First-principles data

rev-vdW-DF2 predicts that the band of the Si-O stretch of OH bonded to Hf and Si (one mode per cell) at the reacting site after the step Hf-O-H* + TiCl4 → Hf-O-TiCl3* + HCl (earlier: HfCl4 binds at O-H and loses Cl as HCl, then H2O replaces the grafted group's Cl with OH, releasing HCl (three times)) on α-cristobalite SiO2(101) surface with 4.9 single silanol groups per nm² (1.6 nm² surface cell) (remark: such values missed their lab check in r2SCAN+rVV10; the product may have lower forms; less sure, as it couples to atoms that were held) has a wave number (harmonic) of 788 cm⁻¹.

rev-vdW-DF2 gives the band of the symmetric N-H stretch of NH2 bonded to Si (one mode per cell) at the reacting site before the step N-HfCl3* + N2H4 → N-HfCl2(NHNH2)* + HCl (earlier: HfCl4 binds at N-H and loses Cl as HCl) on β-Si3N4(0001) with 6.0 NH2 and 6.0 NH per nm² (1.5 nm² cell) (remark: such values missed their lab check in r2SCAN+rVV10) a wave number (harmonic) of 3438 cm⁻¹.

r2SCAN+rVV10 gives the band of the rock of CH3 bonded to N (mixed with the antisymmetric deformation of CH3 bonded to N; the highest in wavenumber of 3 such; one mode per cell) at the reacting site before the step O-H* + O-SiMe2(NMe2)* → (O)2SiMe2* + HNMe2 (earlier: SiMe2(NMe2)2 binds at O-H and loses NMe2 as HNMe2) on hydroxylated α-Al2O3(0001) surface with 15.3 bridging OH groups per nm² (1.4 nm² surface cell) (remark: such values missed their lab check in r2SCAN+rVV10) a wave number (harmonic) of 1292 cm⁻¹ and a harmonic frequency ω of the deuterated analog (D for H) of 1194 cm⁻¹.

r2SCAN+rVV10 predicts that the band of the symmetric C-H stretch of CH3 bonded to Al (one mode per cell) at the reacting site after the step AlMe2* → AlMe* + Me* (earlier: AlMe3 monomer dissociates at its bond to Me) on bare amorphous InGaZnO4 (1.2 nm² cell) (remark: such values missed their lab check in r2SCAN+rVV10; one small patch, and a learned potential made the glass; the product may have lower forms) has a wave number (harmonic) of 2994 cm⁻¹, a 0→1 transition wavenumber (Morse oscillator estimate) of 2866 cm⁻¹ and a harmonic frequency ω of the deuterated analog (D for H) of 2151 cm⁻¹.

PBEsol gives the band of the antisymmetric Mo-O stretch of O bonded to Hf and Mo (mixed with the bend of OH bonded to two Hf; the lower in wavenumber of 2 such; one mode per cell) at the reacting site after the step O-H* + O-MoO2Cl* → (O)2MoO2* + HCl (earlier: MoO2Cl2 binds at O-H and loses Cl as HCl) on hydroxylated m-HfO2(-111) (2.3 terminal OH and 2.3 μ-OH per nm²) (1.3 nm² surface cell) (remark: such values missed their lab check in r2SCAN+rVV10; other bonds also changed, which the equation doesn't show; the product may have lower forms) a wave number (harmonic) of 696 cm⁻¹.

PBEsol at r2SCAN's lattice gives a H interstitial adjacent to a H interstitial (H_i–H_i) in ZB indium phosphide (charge 0, D2d symmetry, local vibrational mode: the 3rd highest of 3, mainly a rattling of the whole H2 molecule) a harmonic vibrational frequency (64-site supercell, single k-point) of 533 cm⁻¹.

r2SCAN predicts that a B dopant on a Ga site adjacent to a Be interstitial (B_Ga–Be_i) in wurtzite gallium nitride (charge +2, Cs symmetry, local vibrational mode: the 11th highest of 13, in a phonon gap) (remark: its lab check passed, but had no case like this) has a wave number within the harmonic approximation of 391 cm⁻¹ and an ω_harm (defect B: ¹¹B → ¹⁰B) of 397 cm⁻¹.

RPBE at r2SCAN's lattice gives a Hf dopant on a Zr site adjacent to a N dopant on an O site (Hf_Zr–N_O) in monoclinic zirconia (charge +4, at a 3-fold site of O, C1 symmetry, local vibrational mode: the highest of 2) (remark: its lab check passed, but had no case like this) a wave number within the harmonic approximation of 1086 cm⁻¹.

r2SCAN+rVV10 predicts that a gain peak (mostly the C-O stretch of O bonded to C and two Mo; the lower in wavenumber of 2 such) in the infrared difference spectrum (after less before, reacting groups only, field normal to the surface, 20 cm-1 line width) of the step W(CO)6 → W(CO)5* + CO* on bare Mo(110) (1.1 nm² cell) (remark: such values missed their lab check in r2SCAN+rVV10; the product may have lower forms) has a wave number (harmonic) of 1086 cm⁻¹.

r2SCAN+rVV10 predicts that the band of the symmetric C-H stretch of CH3 bonded to Al (one mode per cell) at the reacting site after the step AlMe3 → AlMe2* + Me* on bare Ru(0001) (1.0 nm² cell) (remark: such values missed their lab check in r2SCAN+rVV10; the product may have lower forms) has a wave number (harmonic) of 3000 cm⁻¹, a 0→1 transition wavenumber (Morse oscillator estimate) of 2871 cm⁻¹ and a harmonic frequency ω of the deuterated analog (D for H) of 2153 cm⁻¹.

PBEsol gives the band of the Ru-C stretch of CH bonded to two C and Ru (one mode per cell) at the reacting site after the step RuCp2 → C10H9Ru* + H* (RuCp2 dissociates at a C-H bond of a ring) on Ir(111), with a quarter layer of O in fcc hollows (2×2) (1.0 nm² cell) (remark: such values missed their lab check in r2SCAN+rVV10; the product may have lower forms) a wave number (harmonic) of 437 cm⁻¹.

r2SCAN+rVV10 gives the band of the bend of SiH bonded to Ge and two Si (mixed with the wag of PH2 bonded to Ge; 3 modes per cell) at the reacting site after the step PH3(g) → PH2* + H* (at two bonded surface atoms (bare Ge and bare Ge)) on otherwise hydrogen-terminated Si(110) surface (1.3 nm² surface cell) (remark: the product may have lower forms) an intensity-weighted band center in the harmonic approximation of 634 cm⁻¹ and a harmonic frequency ω of the deuterated analog (D for H) of 473 cm⁻¹.